Simulation summary

formula, space group, system, method, remark, defect concentration for a 10% reduction in lattice thermal conductivity at 300 K [cm⁻³], defect concentration for a 50% reduction in lattice thermal conductivity at 300 K [cm⁻³]
3C-SiC, #216, "substitutional Ir impurity at the Si site, defects of charge +1, ignoring scattering from mobile carriers", HSE06 (partly with r²SCAN force constants) + T-matrix and Boltzmann transport, "the same calculation in r2SCAN missed its lab check on dopants that give free carriers; the defect's scattering is probably a little low; from a small supercell, whose images affect the defect strongly", 1.7e+18, 3.8e+19